DFT results

InGa5P6 (#156) was studied in MACE-MPA-0+D3(BJ) (machine-learned potential), where its B_0 equals 81 GPa. Hg2Zn3S2Se3 (#160) was studied in PET-OMat-S (machine-learned potential), where its B_0 equals 53 GPa. Within PET-OMat-S (machine-learned potential), InGaNAs (#31) is found to have a B_0 of 83 GPa. CuZr2N (R3m) was studied in DFT (PBEsol), where its B_0 equals 151 GPa. SrPtO3 (Cmcm) was studied in DFT (LDA), where its B_0 equals 178 GPa. LiLaScCd (F-43m) was studied in hybrid DFT (HSE06), where its B_0 equals 45 GPa. Within SevenNet-0 (machine-learned potential), YNi4Cu (#216) is found to have a B_0 of 153 GPa. Mo8Pd (#139) was studied in DFT (PBEsol), where its B_0 equals 262 GPa. Within PET-OMat-S (machine-learned potential), ScIn2GaO6 (P-6m2) is found to have a B_0 of 158 GPa. Within PET-OMAD-S (machine-learned potential), Pb4SSe2Te (#12) is found to have a B_0 of 47 GPa. Sr2CuIrIn4 (#38) was studied in DFT (PBEsol), where its B_0 equals 56 GPa. Within DFT (PBEsol), CaMgTe2 (R-3m) is found to have a B_0 of 45 GPa. Within hybrid DFT (HSE06), Pb2CaAsBr2Cl (#123) is found to have a B_0 of 36 GPa. La3NAs2 (#71) was studied in DFT (PBEsol), where its B_0 equals 81 GPa. Au2In (I4/mcm) was studied in DFT (PBEsol), where its B_0 equals 106 GPa. MnAsS4 (#12) was studied in DFT (LDA), where its B_0 equals 48 GPa. Ti3InGa2 (#123) was studied in DFT (PBEsol), where its B_0 equals 121 GPa. Within hybrid DFT (HSE06), Ta2CrCo3 (#166) is found to have a B_0 of 273 GPa. Sr2PdO4 (#65) was studied in SevenNet-l3i5 (machine-learned potential), where its B_0 equals 84 GPa. Within DFT (LDA), VWTiRu (F-43m) is found to have a B_0 of 260 GPa. Within DFT (PBEsol), TiVO4 (#30) is found to have a B_0 of 232 GPa. Within DFT (PBEsol), V4B2SnGe (#187) is found to have a B_0 of 171 GPa. SrCa3Sn2O8 (#6) was studied in rigid-ion Morse (force field), where its B_0 equals 122 GPa. Hf2SnS4Se2 (#8) was studied in rVV10, where its B_0 equals 35 GPa.